Calculated properties

crystal	symmetry	functional	unit-cell edge length a [Å]
C15b Ni4MgCa	-	DFT-PBEsol	6.909
AlRu2Mo	Fm-3m, no. 225	DFT-r2SCAN	6.084